Computed values

In3AlSb4 (indium aluminum antimonide) in Cm, #8, (010) plane strained biaxially by +3%
functional: DFT-PBEsol
strain energy Es: 15.24 meV/atom
average in-plane stress (tensile positive): 2.440 GPa

beta-Zn2V2O7 in C2/m, -3.6% uniaxial strain along [100], other dimensions held
functional: DFT (LDA)
strain energy Es: 10.64 meV/atom
stress along the uniaxial loading direction (positive for tension): -8.745 GPa

SnSi5Ge6 in P-4m2, +1.12% shear strain between [110] and [001]
functional: GFN1-xTB (tight binding)
strain energy Es: 0.383 meV/atom
shear stress component: 0.457 GPa

BiSbAs2O10 in P-1, -2% biaxial strain in the (100) plane
functional: WC
strain energy Es: 3.849 meV/atom
average in-plane stress (tensile positive): -2.184 GPa